When monoclinic Bi6HfO8(PO4)2 (space group C2, monoclinic) is calculated with r2SCAN (remark: signs depend on the cell's orientation), the ionic contribution to the Pockels coefficient r43 is 3.53 pm/V, the ionic contribution to the Pockels coefficient r32 is 2.76 pm/V, the ionic contribution to the Pockels coefficient r61 is 1.73 pm/V, the ionic contribution to the Pockels coefficient r22 is 1.20 pm/V, the ionic contribution to the Pockels coefficient r52 is -0.59 pm/V and the ionic contribution to the Pockels coefficient r41 is 0.39 pm/V.
We ran r2SCAN on trigonal CuScS2 (space group P3m1, trigonal) (remark: signs depend on the cell's orientation) and found that its ionic contribution to the Pockels coefficient r33 is -0.54 pm/V, its ionic contribution to the Pockels coefficient r51 is -0.32 pm/V, its ionic contribution to the Pockels coefficient r22 is 0.58 pm/V and its ionic contribution to the Pockels coefficient r13 is -0.94 pm/V.
We ran r2SCAN on tetragonal ordered Na0.25Li0.75NH2 (space group I-4, tetragonal) (remark: signs depend on the cell's orientation) and found that its ionic contribution to the Pockels coefficient r41 is 0.71 pm/V, its ionic contribution to the Pockels coefficient r51 is 0.55 pm/V, its ionic contribution to the Pockels coefficient r13 is 0.34 pm/V and its ionic contribution to the Pockels coefficient r63 is 0.02 pm/V.
When orthorhombic ZnBeS2 (space group Pmc2_1, orthorhombic) is calculated with r2SCAN (remark: signs depend on the cell's orientation), the ionic contribution to the Pockels coefficient r33 is 0.22 pm/V, the ionic contribution to the Pockels coefficient r23 is 0.04 pm/V, the ionic contribution to the Pockels coefficient r42 is -0.02 pm/V, the ionic contribution to the Pockels coefficient r51 is 0.04 pm/V and the ionic contribution to the Pockels coefficient r13 is -0.11 pm/V.
We ran r2SCAN on cubic SrMgNiH4 (space group P2_13, cubic) (remark: signs depend on the cell's orientation) and found that its ionic contribution to the Pockels coefficient r41 is -1.41 pm/V.
When orthorhombic Sr2MgBiP (space group Cmc2_1, orthorhombic) is calculated with r²SCAN and r²SCAN+rVV10 (remark: signs depend on the cell's orientation), the ionic contribution to the Pockels coefficient r23 is 1.63 pm/V, the ionic contribution to the Pockels coefficient r42 is 0.73 pm/V, the ionic contribution to the Pockels coefficient r51 is -0.26 pm/V, the ionic contribution to the Pockels coefficient r33 is -0.50 pm/V and the ionic contribution to the Pockels coefficient r13 is 0.69 pm/V.
When tetragonal Zn2GeTe4 (space group I-42m, tetragonal) is calculated with r²SCAN and r²SCAN+rVV10 (remark: signs depend on the cell's orientation), the ionic contribution to the Pockels coefficient r41 is 0.04 pm/V and the ionic contribution to the Pockels coefficient r63 is -0.45 pm/V.
When CaP2N4 (space group Cc) is calculated with r2SCAN (remark: signs depend on the cell's orientation), the ionic contribution to the Pockels coefficient r51 is 0.55 pm/V, the ionic contribution to the Pockels coefficient r13 is 0.43 pm/V, the ionic contribution to the Pockels coefficient r33 is -0.81 pm/V, the ionic contribution to the Pockels coefficient r21 is 0.52 pm/V, the ionic contribution to the Pockels coefficient r62 is 0.33 pm/V and the ionic contribution to the Pockels coefficient r23 is -0.31 pm/V.
We ran r2SCAN on NaAlO2 (space group Pna21) (remark: signs depend on the cell's orientation) and found that its ionic contribution to the Pockels coefficient r33 is 1.01 pm/V, its ionic contribution to the Pockels coefficient r23 is -0.75 pm/V, its ionic contribution to the Pockels coefficient r51 is -0.49 pm/V, its ionic contribution to the Pockels coefficient r42 is -0.49 pm/V and its ionic contribution to the Pockels coefficient r13 is -0.46 pm/V.
We ran r2SCAN on tetragonal Cu4ZrS4 (space group I-42m, tetragonal) (remark: signs depend on the cell's orientation) and found that its ionic contribution to the Pockels coefficient r41 is -0.65 pm/V and its ionic contribution to the Pockels coefficient r63 is -0.73 pm/V.
When MgZnTe2 (space group Pmc21) is calculated with r²SCAN and r²SCAN+rVV10 (remark: signs depend on the cell's orientation), the ionic contribution to the Pockels coefficient r33 is 0.06 pm/V, the ionic contribution to the Pockels coefficient r23 is 0.07 pm/V, the ionic contribution to the Pockels coefficient r42 is 0.05 pm/V, the ionic contribution to the Pockels coefficient r13 is 0.13 pm/V and the ionic contribution to the Pockels coefficient r51 is -0.02 pm/V.
When orthorhombic Na2UTeO7 (space group Ama2, orthorhombic) is calculated with r2SCAN (remark: signs depend on the cell's orientation), the ionic contribution to the Pockels coefficient r13 is -1.10 pm/V, the ionic contribution to the Pockels coefficient r51 is -0.64 pm/V, the ionic contribution to the Pockels coefficient r42 is 0.63 pm/V, the ionic contribution to the Pockels coefficient r33 is -0.61 pm/V and the ionic contribution to the Pockels coefficient r23 is -0.26 pm/V.
We ran r2SCAN on tetragonal ordered CuGa0.5Al0.5Se2 (space group I-4, tetragonal) (remark: signs depend on the cell's orientation) and found that its ionic contribution to the Pockels coefficient r41 is 0.63 pm/V, its ionic contribution to the Pockels coefficient r63 is 0.54 pm/V, its ionic contribution to the Pockels coefficient r13 is -0.08 pm/V and its ionic contribution to the Pockels coefficient r51 is -0.09 pm/V.
We ran r²SCAN and r²SCAN+rVV10 on tetragonal ordered Mg0.2Cd0.8Te (space group I-4m2, tetragonal) (remark: signs depend on the cell's orientation) and found that its ionic contribution to the Pockels coefficient r51 is 0.66 pm/V and its ionic contribution to the Pockels coefficient r13 is 0.65 pm/V.
We ran r2SCAN on tetragonal AgBS2 (space group I-42d, tetragonal) (remark: signs depend on the cell's orientation) and found that its ionic contribution to the Pockels coefficient r41 is -0.87 pm/V and its ionic contribution to the Pockels coefficient r63 is -0.30 pm/V.
We ran r2SCAN on rhombohedral Mg3InGaO6 (space group R3m, rhombohedral) (remark: signs depend on the cell's orientation) and found that its ionic contribution to the Pockels coefficient r33 is 1.22 pm/V, its ionic contribution to the Pockels coefficient r22 is 0.10 pm/V, its ionic contribution to the Pockels coefficient r51 is -0.10 pm/V and its ionic contribution to the Pockels coefficient r13 is 0.13 pm/V.